Simulation summary

Formula, Symmetry, Theory, Result
GdMgCuAs2, P3m1, r2SCAN, net magnetic moment μ 0.00 μB/atom
ZrAg2Zn, F-43m, r2SCAN, plasma energy ħω_p 3.93 eV; Fermi-surface rms average of vF 5.17 ×10⁵ m/s; ρλ 17.3 ×10⁻¹⁶ Ω m²
HfTaCN, R3m, r2SCAN, "real part of the dielectric constant at a wavelength of 633 nm -15; optical dielectric constant (imaginary part, 633 nm) 11"
Ca2PdP3, Fmmm, r2SCAN, Ca 3d PDOS at EF (states/eV/Ca atom) 0.21; Pd 4d PDOS at EF (states/eV/Pd atom) 0.21; P 3p PDOS at EF (states/eV/P atom) 0.39